First-principles data

Si vacancy on Ni/Si-terminated fluorite NiSi2(110), surface reconstruction not considered by RPBE + transition-state theory with r2SCAN vibrations (remark: the same calculation in r2SCAN missed its lab check on pure metals' adatoms; which defect holds an off-stoichiometry is unsure; this ideal face wouldn't be stable in equilibrium) -> log10(δD_s / cm³ s⁻¹) at 100 °C along [-110], stoichiometric crystal -32.9, log10(δD_s / cm³ s⁻¹) at 300 °C along [-110], stoichiometric crystal -24.3, log10(δD_s / cm³ s⁻¹) at 400 °C along [-110], stoichiometric crystal -22.0